DFT results

GGA-PBE gives LiLa2Ir3 in P6_3/mmc a theoretical density of 12.55 g/cc, an E_coh of 5.90 eV per atom and an electronic density of states at the Fermi level N(EF) of 0.60 per eV per atom.
r²SCAN gives SrRuIr2B2 in Cmmm a theoretical density of 12.07 g/cc, a decomposition energy (negative if stable) of 133 meV per atom, an E_coh of 6.26 eV per atom and an electronic density of states at the Fermi level N(EF) of 0.24 per eV per atom.
r²SCAN gives Sr2Rh3Ge in R-3m a theoretical density of 8.11 g/cc, a decomposition energy (negative if stable) of 9 meV per atom, an E_coh of 4.48 eV per atom and an electronic density of states at the Fermi level N(EF) of 0.49 per eV per atom.
r²SCAN gives Ba3Cu2H8 in R-3m a theoretical density of 4.83 g/cc, a decomposition energy (negative if stable) of 3 meV per atom and an E_coh of 2.98 eV per atom.
r²SCAN predicts that TiNbC2 in R-3m has a theoretical density of 6.39 g/cc, a decomposition energy (negative if stable) of 0 meV per atom, an E_coh of 7.43 eV per atom and an electronic density of states at the Fermi level N(EF) of 0.30 per eV per atom.
r²SCAN predicts that lanthanum trifluoride in P6_3/mmc has a theoretical density of 5.92 g/cc and an E_coh of 6.13 eV per atom. In the lab, LaF3 (P-3c1) shows a cohesive energy of 6.13 eV per atom (heats of formation). In the lab, LaF3 (phase not stated) shows a density of 5.981 g/cm³ (single crystal, 111 K).
r²SCAN predicts that NaCl-type cerium mononitride has a theoretical density of 7.81 g/cc, a decomposition energy (negative if stable) of -167 meV per atom, an E_coh of 6.08 eV per atom and an electronic density of states at the Fermi level N(EF) of 0.88 per eV per atom. Experiment gives CeN (Fm-3m) a density of 8.09 g/cm³ (X-ray density) and a cohesive energy of 293 kcal/mol (six-coordinate structure).
r²SCAN predicts that In2TiO5 in C2/m has a theoretical density of 6.20 g/cc, a decomposition energy (negative if stable) of 17 meV per atom and an E_coh of 5.35 eV per atom. Experiment gives In2TiO5 (Pnma) a density of 6280 kg/m³, or 6.28 g/cm³.